ZrNb2CrC4 (R3m), (11-20) surface, 4.7 Å film by DFT (PBEsol) → mean NN distance 2.046 angstrom, height difference between the highest and lowest nuclei in the film 3.358 angstrom, shortest nearest-neighbor distance 1.805 angstrom
hexagonal ordered Sc2In0.5Al0.5(11-20) slab (No. 187), d_slab = 9.8 Å by r2SCAN meta-GGA → mean NN distance 2.941 angstrom, height difference between the highest and lowest nuclei in the film 7.849 angstrom, shortest nearest-neighbor distance 2.836 angstrom
orthorhombic Ag3BrI2(010) slab (No. 44), d_slab = 6.7 Å by r2SCAN meta-GGA → mean NN distance 2.717 angstrom, height difference between the highest and lowest nuclei in the film 4.953 angstrom, shortest nearest-neighbor distance 2.676 angstrom
tetragonal Ni2Fe(110) slab (No. 139), d_slab = 5.2 Å by DFT (PBEsol) → mean NN distance 2.430 angstrom, height difference between the highest and lowest nuclei in the film 3.520 angstrom, shortest nearest-neighbor distance 2.420 angstrom